Simulation summary

LaBaO (P4/nmm), selenium-on-oxygen substitution, site fraction 1/8 by r2SCAN+rVV10 (remark: doubtful: a reported test of magnetic order or of stability may not show what is said of it) -> density of states within about 0.4 eV of the Fermi level 0.998 states/eV per atom